Crystal; Symmetry; System; Functional; Result
PtPd8; I4/mmm; -; DFT (PBEsol); DOS near EF (about ±0.2 eV) 2.082 states/eV per atom
Y3Ru2In; P4/mmm; under uniaxial strain of +2% in the [100] direction; HSEsol; "DOS near EF (about ±0.2 eV) 0.393 states/eV per atom; E_strain 3.311 meV per atom; uniaxial tensile stress (negative in compression) 2.799 GPa"
Sc2Mn2CSi2; C2/m; ferromagnetic order; rMS-RPBEl; "DOS near EF (about ±0.2 eV) 0.520 states/eV per atom; spin polarisation near the Fermi level 20.70 %; maximum local spin moment 1.361 Bohr magnetons"
Ba2CaTaSe6; C2/m; -; WC; DOS near EF (about ±0.2 eV) 0.525 states/eV per atom
UCuP2; P4/nmm; -; AM05; "DOS near EF (about ±0.2 eV) 1.465 states/eV per atom; spin polarisation near the Fermi level 74.78 %; maximum local spin moment 1.789 Bohr magnetons"
NbZr2C2; Immm; -; GAM; DOS near EF (about ±0.2 eV) 0.507 states/eV per atom
RuCo2Ni; Cm; [100], [010] shear strain component = +0.75%; BLYP; "DOS near EF (about ±0.2 eV) 1.444 states/eV per atom; Fermi-surface average of vF 2.497 10⁵ m/s; spin polarisation near the Fermi level -7.21 %; maximum local spin moment 1.274 Bohr magnetons"
InSe (indium monoselenide); I4/mmm; ε_biax = -3% in the (110) plane, all other strains zero; DFT (PBEsol); "DOS near EF (about ±0.2 eV) 0.139 states/eV per atom; E_strain 24.32 meV per atom; average in-plane stress (σxx + σyy)/2 (tensile > 0) -5.854 GPa"